First-principles data

ScPt2Si3 [C2/m] by r²SCAN => states at Fermi level with spin-orbit coupling 0.38 per eV per atom, cohesive energy with spin-orbit coupling 5.54 eV/atom
ordered Zr0.5Ti0.5Ta [F-43m] by r²SCAN => states at Fermi level with spin-orbit coupling 1.24 per eV per atom, cohesive energy with spin-orbit coupling 6.21 eV/atom
YRuIrSi2 [I-4m2] by r²SCAN => states at Fermi level with spin-orbit coupling 0.30 per eV per atom, cohesive energy with spin-orbit coupling 6.28 eV/atom
Sc4Au3Al [R-3m] by r²SCAN => states at Fermi level with spin-orbit coupling 0.54 per eV per atom
CaNiPaS4 [P21/m] by r²SCAN => states at Fermi level with spin-orbit coupling 0.24 per eV per atom
SrY5Te6 [C2/m] by r2SCAN+rVV10 => states at Fermi level with spin-orbit coupling 0.46 per eV per atom
La2Pt9Zn [Cmmm] by r²SCAN => states at Fermi level with spin-orbit coupling 0.45 per eV per atom, cohesive energy with spin-orbit coupling 5.47 eV/atom
Ca8Rh3Au2 [Cmmm] by r²SCAN => states at Fermi level with spin-orbit coupling 0.33 per eV per atom
MoRh2Pt2 [C2/m] by r²SCAN => states at Fermi level with spin-orbit coupling 1.05 per eV per atom
Sr3IrZn3 [C2/m] by r²SCAN => states at Fermi level with spin-orbit coupling 0.59 per eV per atom
Ce4US5 [I4/m] by r²SCAN => states at Fermi level with spin-orbit coupling 0.86 per eV per atom
LaAu4Al8Si [P4mm] by r²SCAN => states at Fermi level with spin-orbit coupling 0.27 per eV per atom
Ba11Cd8Bi14 [C2/m] by r2SCAN+rVV10 => states at Fermi level with spin-orbit coupling 0.08 per eV per atom
Mg8PtGa2 [C2/m] by r²SCAN => states at Fermi level with spin-orbit coupling 0.27 per eV per atom
Ca5Au10Cd2 [Cmce] by r²SCAN => states at Fermi level with spin-orbit coupling 0.25 per eV per atom
Ti5Mn4Sn [P4/mmm] by r²SCAN => states at Fermi level with spin-orbit coupling 0.93 per eV per atom